r2SCAN shifted to the HSE06 gap predicts that Pu₂CuBa₃O₉ (C2/m, No. 12) has a long-wavelength limit of the optical refractive index n∞ of 2.22, a high-frequency dielectric constant of 4.95, a real part of the complex refractive index at 589 nm of 2.33, a Δn (long-wavelength limit) of 0.036, an optical birefringence at 589 nm of 0.042 and a direct absorption onset at α = 1 μm⁻¹ of 2.91 eV.
r2SCAN+rVV10 gives La₆SbAs₃S₂ (C2/m, No. 12) a density of states at the Fermi level with spin-orbit coupling of 0.32 per eV per atom.